Simulation summary

## ZrWO5 [I4mm]
WC results
remark: doubtful
hole mass (harmonic mean over directions): 1.492 m_e

## TeMoO$_{6}$ [P4/mmm, no. 123], at 3 GPa
PET-OMAD-S (machine-learned potential) results
volume: 14.0 Å³ per atom